Compound	Space group	Case	Method	Remark	Result
CsZnBr3	C2/m	(001) surface, 11.6 Å film	HSE12s	-	computed direct band gap 5.393 eV
hexagonal HfMo2N3	P6322, No. 182	(10-10) surface plane, 4.3 Å thick film	HISS	doubtful: it includes the strain energy of another functional's geometry	E_surf 2.74 J m⁻²
monoclinic CrAs2	C2/m, No. 12	(100) surface plane, 3.8 Å thick film	r2SCAN meta-GGA	doubtful	work function 4.79 eV
rhombohedral LaYSeS	R3m, No. 160	(11-20) surface plane, 16.1 Å thick film	DFT-LDA	-	density of states within about 0.2 eV of the Fermi energy 0.577 states/eV per atom
WMoS4	Cm	sheet, 1 layer	PET-OMat-S+D3(BJ) (machine-learned potential)	-	cleavage energy E_cl 0.49 J m⁻²
gamma′-TiCo3	-	manganese on the titanium site (MnTi), site fraction 1/8	GGA-PBEsol	-	density of states within about 0.4 eV of the Fermi energy 1.310 states/eV per atom; net spin magnetization integrated over the cell 0.000 μ_B; largest atomic spin magnetic moment 0.000 μ_B
rhombohedral Ta3W2Mo3	R-3m, No. 166	neutral tantalum vacancy (VTa), 32-atom cell, μ_i = μ_i(pure element)	GGA-PBEsol	-	formation energy E_f 5.01 eV
Ru5Pt7	Cm	neutral Ru vacancy (site 1 of 5), 36-atom cell	HSE06 hybrid DFT	-	density of states within about 0.4 eV of the Fermi energy 0.708 states/eV per atom